Computed values

compound	symmetry	case	theory	remark	result
BaPdCu₅P₂	P4/mmm	-	DFT-HSE06	-	D(E) averaged from about 0.4 eV below to about 0.4 eV above E_F 0.174 states/eV per atom
SrRu₂P₂	I4/mmm	substitutional Pd impurity at the Ru site (PdRu), 1 of 10 replaced	r2SCAN+rVV10	-	D(E) averaged from about 0.4 eV below to about 0.4 eV above E_F 0.314 states/eV per atom
W₂MoGe₃Si₃	Cm	neutral Ge monovacancy (VGe) (next to 2 Ge, 2 Mo, 3 Si and 3 W), periodic cell with 27 atoms	DFT-r2SCAN	-	D(E) averaged from about 0.4 eV below to about 0.4 eV above E_F 0.326 states/eV per atom
Cd₂Ge₂PBi₂As	C2	-	DFT-r2SCAN	-	D(E) averaged from about 0.4 eV below to about 0.4 eV above E_F 0.083 states/eV per atom
LaIr2CoAl4	R-3m	neutral Al vacancy (4-fold site), 32-atom cell	DFT-HSE06	-	D(E) averaged from about 0.4 eV below to about 0.4 eV above E_F 0.352 states/eV per atom
Zr₄P₃S	R-3m	neutral P on the S site (PS), periodic cell with 32 atoms	DFT-HSE06	-	D(E) averaged from about 0.4 eV below to about 0.4 eV above E_F 0.362 states/eV per atom
NiB₄	R-3m	substitutional P impurity at the B site (PB) (7-fold site), 1 of 52 replaced	DFT-PBEsol	-	D(E) averaged from about 0.4 eV below to about 0.4 eV above E_F 0.181 states/eV per atom
Pt2CuAl	I4/mmm	neutral Pt-on-Cu antisite, 32-atom cell	AM05	-	D(E) averaged from about 0.4 eV below to about 0.4 eV above E_F 0.282 states/eV per atom
RhPd₂In₄	I4/mmm	neutral Rh on the Pd site (RhPd), periodic cell with 28 atoms	DFT-HSE06	-	D(E) averaged from about 0.4 eV below to about 0.4 eV above E_F 0.378 states/eV per atom
Co₂AgAl₂	R3m	-	DFT-r2SCAN	doubtful: the run may have ended in a false, metastable or unconverged electronic or spin state	D(E) averaged from about 0.4 eV below to about 0.4 eV above E_F 0.591 states/eV per atom; spin polarisation in the vicinity of the Fermi level -43.00 %
Ir₂Si	Fm-3m	substitutional As impurity at the Si site (AsSi), 1 of 8 replaced	DFT-r2SCAN	-	D(E) averaged from about 0.4 eV below to about 0.4 eV above E_F 0.720 states/eV per atom
RhSn₂	I4/mcm	substitutional Cd impurity at the Sn site (CdSn), 1 of 16 replaced	DFT-PBEsol	-	D(E) averaged from about 0.4 eV below to about 0.4 eV above E_F 0.413 states/eV per atom
TiWB₂	Pmc2₁	-	DFT-r2SCAN	-	D(E) averaged from about 0.4 eV below to about 0.4 eV above E_F 0.199 states/eV per atom
Mg3Ir2ZnSi2	P3m1	Cd substituting for Mg (next to 4 Ir, 4 Mg and 3 Si), 1 in 12	rVV10	-	D(E) averaged from about 0.4 eV below to about 0.4 eV above E_F 0.244 states/eV per atom
Y₅Co₂Pt	Fmmm	-	DFT-r2SCAN	-	D(E) averaged from about 0.4 eV below to about 0.4 eV above E_F 0.843 states/eV per atom
Pd₁₂Au₃Bi	P4/mmm	-	rev-vdW-DF2	-	D(E) averaged from about 0.4 eV below to about 0.4 eV above E_F 1.132 states/eV per atom